Simulation summary

Cu2ZnMnIn2O6 (Pm), element: Mn / PBEsol+U+V (U and V by linear response) / largest atomic magnetic moment from PBEsol+U+V: 4.02 μB
Fe6O8(OH)2·H2O (C2), element: Fe / PBEsol+U+V (U and V by linear response) / largest atomic magnetic moment from PBEsol+U+V: 3.86 μB
CuFeLa2O6 (R-3, no. 148), element: Cu / PBEsol+U+V (U and V by linear response) / largest atomic magnetic moment from PBEsol+U+V: 3.76 μB
IrMgO6Sr2 (I4/m, no. 87), element: Ir / PBEsol+U+V (U and V by linear response) / largest atomic magnetic moment from PBEsol+U+V: 1.09 μB
CrGdO4 (I4_1/amd, no. 141), element: Cr / PBEsol+U+V (U and V by linear response) / largest atomic magnetic moment from PBEsol+U+V: 6.83 μB
Fe13O20Zr2 (I-4, no. 82), element: Fe / PBEsol+U+V (U and V by linear response) / largest atomic magnetic moment from PBEsol+U+V: 3.87 μB